Simulation summary

According to HSE06 on r²SCAN geometries, β-Ga2O3 (C2/m) with F on 5.56% of the O sites (3.2×10²¹ cm⁻³) (periodic array of neutral dopants, site beside 3 Ga (1 of them tetrahedral), at the undoped r2SCAN lattice, site symmetry m, no spin-orbit coupling) (remark: this method missed its lab check; another form is close in energy, and other methods may prefer it) has a calculated change in Eg on adding as many electrons to the undoped host in jellium of -0.297 eV, an upward shift of the absorption onset energy (pristine host, same electron density, uniform neutralising background) of 1.768 eV, an electron optical mass in the jellium-doped pure host at equal carrier density of 0.539 mₑ and a Drude plasma frequency of the pristine host with the same electron concentration and a uniform compensating background of 2.85 eV.

According to r²SCAN on r²SCAN+rVV10 geometries, the adsorbed product of the step O-HfCl3* + iPrOH → O-HfCl2(OiPr)* + HCl (earlier: HfCl4 binds at O-H and loses Cl as HCl) on α-cristobalite SiO2(101) surface with 4.9 single silanol groups per nm² (coverage 0.61 per nm²) (remark: the product may have lower forms) has a ΔE_vac relative to the adsorbate-free surface of -0.04 eV.

At the ωB97M-V//ωB97X-D3(BJ) level, gaseous Cu(acac)Cl (acac: acetylacetonate) shows a 2S+1 (ground state) of 2.

According to r²SCAN+rVV10, a SrRuO3/t-BaTiO3 (P4mm)/SrRuO3 (001) junction with RuO2-terminated electrodes at zero bias (short circuit) (17 cation planes thick, ending in BaO, at -2% biaxial strain, cubic perovskite SrRuO3 strained to fit the film, abrupt single-domain model) (remark: not checked against measurements; carriers spilled into the film in r2SCAN+rVV10, so barriers and fields reflect a pinned band edge, not the interface) has a fraction of the bulk out-of-plane polarization retained at the center of the film of 78 %.

According to r²SCAN with HSE06 band edges, As replacing B in Al7BN8 (Cm) (an ordered alloy) (remark: the host's gap may be too narrow) has an E(0/2+) - E_VBM of 2.67 eV, an E_CBM - E(0/2+) of 2.42 eV, an E(2−/0) - E_VBM of 3.97 eV and an E_CBM - E(2−/0) of 1.11 eV.

At the r²SCAN+rVV10 level, Hf(NEtMe)4 adsorbed on bare Mo(110) (coverage 0.65 per nm², intact) (remark: this method missed its lab check) shows a binding energy to the surface (negative if bound) of -3.73 eV.

According to LAK on r²SCAN geometries, an O atom (bonded to 2 Ga; 2.65 Å from the defect) at interstitial H (charge -1; as H on metal; nearest metals Ga at 1.5 Å, Ga at 1.9 Å, Ga at 3.1 Å, Ga at 3.6 Å and In at 3.8 Å) in amorphous oxide with a metal composition of In:Ga:Zn = 2:3:1 (remark: such values missed their lab check; a learned potential made the glass; usually not the lowest form at this charge; includes a lasting rearrangement of the glass) has an electric quadrupole coupling constant C_Q of the O-17 nucleus of -4.83 MHz.

At the HSE06 on r²SCAN geometries level, an H that isn't a hydroxyl's at an O vacancy holding one H (charge 0; with one electron trapped on metals) in amorphous oxide with a metal composition of In:Ga:Zn = 3:1:1 (remark: not checked against measurements; a learned potential made the glass; such forms are almost never the stable ones; most sites may ionize in a larger cell) shows a mean ¹H Fermi contact hyperfine coupling across 5 sites of 70 MHz, a min a_iso(¹H) over 5 sites of 23 MHz, an A_iso(¹H) (maximum of 5 sites) of 111 MHz and a spread (1 s.d.) of the isotropic hyperfine constant a_iso of ¹H among 5 sites of 37 MHz.